Formula & Symmetry & System & Theory & Remark & Result \\
\hline
gaseous CoI & - & name: cobalt monoiodide & ωB97M-V without VV10//ωB97X-D3(BJ) & not checked against measurements & mean static electronic polarizability 10.0 Å³ \\
an extra Mo atom in organosilicate glass (SiCOH) with one methyl group to three Si & - & charge +1, Fermi level at mid-gap, mean over cells' lowest sites & PBEsol on r2SCAN geometries & not checked against measurements; the glass is a bond-switching model & solution energy (against bulk Mo) 5.71 eV; solution energy (against a free Mo atom) -1.40 eV \\
methylated amorphous SiO2 (a model of SiOCH), with 2.8 Si-CH3 and 1.4 OH per nm² & - & reaction [C2H3O2]* + Ta(NMe2)5 → NMe2* + [C2H3O2]Ta(NMe2)4 (Ta(NMe2)5 = pentakis(dimethylamido)tantalum) at a full inhibitor layer of acetic acid (bound by AcOH + OH* → C2H3O2* + H2O; 0.7 per nm²), 1.45 nm² cell & HSE06-D3(BJ)//r2SCAN+rVV10 & not checked against measurements; one patch of a glass that a learned potential made; the slab may have a lower form & transition-state energy (relative to the separated reactants) 1.50 eV; activation barrier (from the adsorbed state) 2.27 eV; reaction energy (from the separated reactants to the adsorbed products) -1.72 eV; reaction energy (from the separated reactants to the separated products) -0.75 eV \\
gas-phase dissociation SnMe3(OiPr)⁻ → SnMe3 + OiPr⁻ & - & - & ωB97M-V//ωB97X-D3(BJ) & not checked against measurements; the ion is at best metastable & dissociation energy at 0 K 1.53 eV \\
GaN & - & Rh_{Ga} center & HSE06 & - & distance from the Rh atom to its nearest neighbour, N (charge +2) 1.90 Å; displacement of the Rh atom from the lattice site (charge +2) 0.06 Å; distance from the Rh atom to its nearest neighbour, N (charge +1) 1.95 Å; displacement of the Rh atom from the lattice site (charge +1) 0.09 Å; distance from the Rh atom to its nearest neighbour, N (charge 0) 2.02 Å; displacement of the Rh atom from the lattice site (charge 0) 0.03 Å \\
gaseous PMe2(NCO) & - & name: (isocyanato)dimethylphosphine & binary-encounter-Bethe (BEB) theory on Hartree-Fock orbitals with an ωB97M-V threshold & not checked against measurements & total electron-impact ionization cross section at 10 eV 0.211 Å²; total electron-impact ionization cross section at 12 eV 0.631 Å²; total electron-impact ionization cross section at 15 eV 1.53 Å²; total electron-impact ionization cross section at 20 eV 4.01 Å²; total electron-impact ionization cross section at 30 eV 8.17 Å²; total electron-impact ionization cross section at 50 eV 11.8 Å² \\
BeO & P6₃mc & shear displacement of 1/3[1-100] across the (0001) slip plane, in the glide set, under 3% tensile strain along the plane's normal, counting the work against that constant stress & r2SCAN & - & slip vector length 1.554 Å \\
F_O defect in melt-quenched amorphous InGaZnO₄ (quench rate: 3 K/ps) & - & at an O site originally bonded to Ga at 1.88 Å, Zn at 2.02 Å, Zn at 2.10 Å, In at 2.29 Å, Fermi level at the conduction band minimum, against ½F2 and ½O2 & HSE06 & a learned potential made the glass; not checked against measurements; one site in one model & formation energy (charge +1) -0.89 eV \\
HCl/Si(100) at a coverage of 6.8 HCl per nm², starting from the clean p(2×2) buckled-dimer surface & - & 1.18 nm² cell & r2SCAN+rVV10 & a rebuilt layer, which a real surface needn't reach; from a provisional projection & mean H-Si ICOHP (added H bonded to 1 Si) -6.12 eV; mean H-Si bond order ICOBI (added H bonded to 1 Si) 0.93 \\
clean (-111)-oriented monoclinic ZrO₂ surface & - & O atom (bonded to C, and to Zr of the surface) of intact adsorbed HCOOH, coverage 0.75 per nm² & r2SCAN+rVV10 & at best metastable, as a reacted form is lower & bond length O-C 1.33 Å; bond length O-Zr (to the surface) 2.09 Å; height above the adsorbate-free surface's top heavy atom 0.8 Å \\
oxidative addition Fe(CO)₄(g) + H₂(g) → FeH₂(CO)₄(g) & - & - & PW6B95-D3(BJ)//ωB97X-D3(BJ) & the same calculation in ωB97M-V missed its lab check on activation energies & transition-state enthalpy at 298 K (relative to the separated reactants, singlet path, step 2 of 2) -42.0 kJ/mol \\
isolated slab with 3 metal-atom layers built from bulk ferroelectric Pca21 HfO₂ in the (111) orientation & - & polar axis c, in-plane lattice relaxed, with areas as cut, bare & r2SCAN on r2SCAN+rVV10 geometries & not checked against measurements; includes the effect of the field from its faces' net charge & excess energy per surface area (mean of both faces, relative to the crystal) 1.370 J/m²; energy relative to the bulk monoclinic (P21/c) phase 701.7 meV per cation \\
cubic Sc2O3 & Ia-3 & interstitial B & r2SCAN & - & Bader charge of the B atom (defect charge +3) 2.41 e; Bader charge of the B atom (defect charge +1) 1.07 e; Bader charge of the B atom (defect charge 0) 0.65 e; Bader charge of the B atom (defect charge -1) 0.27 e \\
Al2O3 & - & recoiling O atom, corundum structure, bonded to 4 Al, 190-atom cell at 0 K, kicked about 3° off [11-20], 24° from pointing at a bonded neighbour, on a line that passes 0.2 Å from the O atom 4.8 Å ahead & r2SCAN molecular dynamics & - & farthest excursion of the struck atom (after a recoil of 39.1 eV) 2.74 Å; farthest excursion of the struck atom (after a recoil of 42.8 eV) 4.34 Å \\
O loss from CuO(MeC(NMe)2)* on Cu(111) giving Cu(MeC(NMe)2)* + O* & - & Me-amd: N,N'-dimethylacetamidinate & harmonic transition-state theory on RPBE//rev-vdW-DF2 & - & log10 of the forward rate constant in s⁻¹ (200 °C) 4.7; log10 of the forward rate constant in s⁻¹ (300 °C) 6.1; log10 of the forward rate constant in s⁻¹ (400 °C) 7.1; log10 of the backward rate constant in s⁻¹ (300 °C, per site at unit coverages) 11.4 \\
the reaction AlI2* → AlI* + I* on Al-terminated θ-CuAl2(001) & - & - & harmonic transition-state theory on optB88-vdW//rev-vdW-DF2 & the same calculation in rev-vdW-DF2 missed its lab check on barriers & log10 of the forward rate constant in s⁻¹ (200 °C) 9.1; log10 of the forward rate constant in s⁻¹ (300 °C) 9.7; log10 of the forward rate constant in s⁻¹ (400 °C) 10.2; log10 of the backward rate constant in s⁻¹ (300 °C, per site at unit coverages) 11.9 \\
surface reaction CH₃C(CH₂)C(CH₂)(CH₃)O_ads → CH₃C(CH)C(CH₂)(CH₃)O_ads + H_ads on single-crystal Ru(0001) & - & - & harmonic transition-state theory on rev-vdW-DF2 & this method missed its lab check on barriers & log10 of the forward rate constant in s⁻¹ (200 °C) 10.0; log10 of the forward rate constant in s⁻¹ (300 °C) 10.5; log10 of the forward rate constant in s⁻¹ (400 °C) 10.9; log10 of the backward rate constant in s⁻¹ (300 °C, per site at unit coverages) 6.7 \\
Ge–N bond-breaking step in wet etching of surface-oxidized germanium nitride by aqueous H₂O₂ (Ge(OH)₃-NHGe(OH)₃ cluster, no O–O scission) & - & 3 further explicit waters, etchant at 1 mol/L, associative path & ωB97M-V/C-PCM//B3LYP-D4 & this method missed its lab check & Gibbs energy barrier at 25 °C (largest rise from the reactants or any minimum reached first) 62.9 kJ/mol; log10 of the Eyring rate per bond in s⁻¹ (25 °C, 1 mol/L of etchant) 1.8 \\
α-AlF₃ (11-20) & - & reaction Al(Me2amd)* + F* + H(Me2amd)(g) → Al(Me2amd)2* + HF(g) (Me2amd = N,N'-dimethylacetamidinate) at a top Al atom (originally bonded to 5 F), 1.39 nm² cell & r2SCAN+rVV10 & not checked against measurements & reaction energy of the ligand's uptake -0.41 eV \\
dissociative attachment of a free electron to ZnClBr (gas phase, products ZnBr⁻ and Cl) & - & - & PBE0-D3(BJ)//ωB97X-D3(BJ) & not checked against measurements & thermochemical threshold energy at 0 K 2.15 eV \\
CH2C(CH2)NCH adsorbed on Si-terminated CoSi2(111) & - & - & rev-vdW-DF2 & - & shortest bond from adsorbate C to surface Si 1.86 Å; shortest bond from adsorbate C to surface Co 2.03 Å; shortest bond from adsorbate N to surface Si 1.93 Å; shortest bond from adsorbate N to surface Co 2.08 Å; longest C-N bond length within the adsorbate 1.46 Å; longest C-C bond length within the adsorbate 1.49 Å \\
4H-SiC(0001), with one H on each top Si atom & - & etch step (*C)2SiF2 + HF(g) + H2O(g) → (*C)SiF3 + *CH + H2O(g) (HF breaking the Si-C back bond, with H2O as the proton's relay; once the site has reacted with 1 HF), 0.98 nm² cell & r2SCAN+rVV10 & on the hexagonally stacked one of this polytype's two terraces; other bonds change too & zero-point correction to the reaction energy (from the separated reactants to the separated products) 0.15 eV \\
InAs & F-43m & shifted antiphase boundary on (110), after sliding sideways from the ideal structure, repeated every 30 Å & r2SCAN & not checked against measurements; a shift away from the gap comes only from the repetition & calculated band gap narrowing 0.055 eV; valence band edge relative to the perfect crystal's 0.136 eV; conduction band edge relative to the perfect crystal's 0.080 eV \\
Hf₀.₅Zr₀.₅O₂:Fe (Pca2₁, 18.8% cation-site substitution, 4.69% of O sites vacant for charge balance) & - & stress-free, one quasi-random Hf13Zr13Fe6O61 cell, single domain, axis 1 the long one and 3 along the polarization as counted from fluorite & HSE06 & not checked against measurements; an electronic state is unsure & elastic constant C44 69 GPa; elastic constant C55 61 GPa; elastic constant C66 88 GPa \\